First-principles data

## the reaction PF2O* → PFO* + F* on Ir(111)
harmonic transition-state theory on rev-vdW-DF2 results
remark: this method missed its lab check on barriers
log₁₀ of the forward rate constant kf (s⁻¹) at 200 °C: -1.6
log₁₀ of the forward rate constant kf (s⁻¹) at 300 °C: 1.0
log₁₀ of the forward rate constant kf (s⁻¹) at 400 °C: 2.8
log₁₀(k_−1/s⁻¹), reverse step, per site with θ = 1 for each reacting adsorbate, T = 300 °C: 6.6

## amorphous Al2O3 with 7.2 OH per nm², reaction O-H* + Hf(NMe2)4 → O-Hf(NMe2)3* + HNMe2 (Hf(NMe2)4 = tetrakis(dimethylamido)hafnium) at a full inhibitor layer of ethanol (bound by EtOH + OH* → C2H5O* + H2O; 5.4 per nm²), 1.11 nm² cell, gas at 10 Pa
transition-state theory on HSE06-D3(BJ)//r2SCAN+rVV10 results
remark: not checked against measurements; a surface atom is drawn up, over an unknown barrier; from a constrained structure, not a true saddle; one patch of a glass that a learned potential made; the slab has a lower form; the top may be a constrained point on the way into the layer; with estimated vibrations
log10(net TOF / s⁻¹) at 150 °C, without competing reactions: -15.2
log10(net TOF / s⁻¹) at 250 °C, without competing reactions: -13.4
log10(net TOF / s⁻¹) at 350 °C, without competing reactions: -12.1

## free-standing (001) slab of tetragonal (P42/nmc) HfO2 with 6 cation layers, top and bottom surfaces each with 2 HF added per 25 Å², Miller indices of the 3.6 × 3.6 × 5.2 Å cell
r2SCAN+rVV10 results
remark: not checked against measurements; it may have no barrier to the lower form; only metastable
bond length averaged over cation layer 1 as counted from each of the two surfaces: 2.100 angstrom
bond length averaged over cation layer 2 as counted from each of the two surfaces: 2.153 angstrom
bond length averaged over cation layer 3 as counted from each of the two surfaces: 2.155 angstrom

## polar orthorhombic Hf0.5Zr0.5O2 (space group 29) with cation-site Gd at 6.25% and compensating O vacancies on 1.56% of the O sublattice, (001) epitaxial film, biaxial strain of 0%, alloy modelled by one Hf15Zr15Gd2O63 SQS, spatially uniform switching where the spacer layers turn polar and the polar layers turn into spacers
HSE06 on r2SCAN+rVV10 geometries results
remark: not checked against measurements
switching barrier Eb: 46.5 meV per formula unit

## the gas-phase dissociative electron attachment e⁻ + CH2I → CHI⁻ + H
ωB97M-V//ωB97X-D3(BJ) results
remark: not checked against measurements
0 K thermochemical threshold energy: 2.72 eV

## antipolar Pbca-Hf0.5Zr0.5O2 with 3.12% of the host cations replaced by magnesium and 1.56% of the oxygen sites left vacant to compensate, Zr16Hf15MgO63 SQS supercell, one configuration, matched to the polar phase's (111) plane at -1% biaxial strain, own lowest-energy orientation
DFT-r2SCAN results
remark: not checked against measurements
smallest pseudocubic lattice constant: 5.017 angstrom
intermediate pseudocubic lattice parameter: 5.073 angstrom
longest pseudocubic lattice parameter: 5.235 angstrom

## amorphous SiO2 with 4.1 OH per 100 Å² of surface, reaction Ru(C6H6)(chd) → Ru(C6H6)* + chd (Ru(C6H6)(chd) = (benzene)(1,3-cyclohexadiene)ruthenium) at a full inhibitor layer of bis(dimethylamino)dimethylsilane (bound by SiMe2(NMe2)2 + H* → SiC4H12N* + C2H7N; 2.1 per nm²), less one molecule per cell,, cell footprint 1.45 nm²
optB88-vdW//r2SCAN+rVV10 results
remark: not checked against measurements; one patch of a glass that a learned potential made; other bonds change too; the reference layer relaxed to a lower form; the slab has a lower form
reaction energy to the fully separated products, referenced to the separated reactants: 1.16 eV

## gas-phase ion-pair formation e⁻ + HfCp2(OH) → HfCp2⁺ + OH⁻ + e⁻
r2SCAN-D4//ωB97X-D3(BJ) results
remark: not checked against measurements
0 K thermochemical threshold energy: 9.21 eV